First-principles data

PET-OMat-S (machine-learned potential) run on RhPtPdSn (Pmmm, No. 47), neutral vacant platinum site, 32-atom supercell, referenced to the pure elements finished: formation enthalpy = 1.13 eV
DFT (PBEsol) run on AuBiAs (P2₁3, No. 198), neutral gold-on-bismuth antisite defect, 24-atom supercell, referenced to the pure elements finished: formation enthalpy = 1.01 eV
DFT (PBEsol) run on Sr₆NbO₈ (Fm3̄m, No. 225), neutral vacant oxygen site (5-fold site), 30-atom supercell, referenced to the pure elements finished: formation enthalpy = 6.26 eV
DFT (PBEsol) run on MnAu14Ge (Amm2), neutral Au vacancy (site 7 of 7), 32-atom cell, from the pure elements finished: formation enthalpy = 0.59 eV
r2SCAN+D3(BJ) run on Ta₂NbWS₈ (P6̄m2, No. 187), neutral vacant sulfur site (site 3 of 4), 36-atom supercell, referenced to the pure elements finished: formation enthalpy = 3.04 eV
PET-OMat-S (machine-learned potential) run on Mg2YAu (F-43m), neutral Mg-on-Y antisite, 32-atom cell, from the pure elements finished: formation enthalpy = 0.85 eV
DFT-LDA run on CsRbY2Se4 (P-6m2), neutral Se vacancy (site 2 of 2), 32-atom cell, from the pure elements (remark: doubtful: it includes the strain energy of another functional's geometry) finished: formation enthalpy = 4.74 eV
DFT (PBEsol) run on Ni₂PO₅ (Fddd, No. 70), neutral hydrogen interstitial, 32-atom supercell, referenced to the pure elements finished: formation enthalpy = -0.13 eV
MACE-MPA-0 (machine-learned potential) run on Ga6P2AsSb3 (P3m1), neutral Sb-on-P antisite (site 1 of 2), 36-atom cell, from the pure elements finished: formation enthalpy = 0.25 eV
DFT (PBEsol) run on Sr₂Sb₂O₂S₃ (C2/m, No. 12), neutral vacant oxygen site, 27-atom supercell, referenced to the pure elements finished: formation enthalpy = 3.89 eV
HSE06 hybrid DFT run on InGa3P2As2 (P3m1), neutral P vacancy (next to 1 Ga and 3 In), 32-atom cell, from the pure elements (remark: doubtful: it includes the strain energy of another functional's geometry) finished: formation enthalpy = 2.44 eV
PET-OMAD-S (machine-learned potential) run on Y3RuGa3Ge2 (P31m), neutral Y vacancy, 27-atom cell, from the pure elements finished: formation enthalpy = 3.51 eV